Compound, Space group, Case, Method, Result
Co3 O8 Zn2, #2, -, r2SCAN+U, vibrational contribution to the free energy at 50 K 77 meV atom⁻¹; vibrational contribution to the free energy at 100 K 76 meV atom⁻¹; vibrational contribution to the free energy at 200 K 69 meV atom⁻¹; vibrational contribution to the free energy at 298 K 56 meV atom⁻¹; vibrational contribution to the free energy at 600 K -17 meV atom⁻¹; vibrational contribution to the free energy at 1000 K -168 meV atom⁻¹
MnTi2SbO8, Cmmm, at 600 K, r2SCAN+U, percentage ratio of third-order to harmonic forces under classical thermal sampling 19; percentage contribution of four-phonon processes to the scattering of heat-carrying phonons 12; coherence contribution to lattice thermal conductivity in percent 19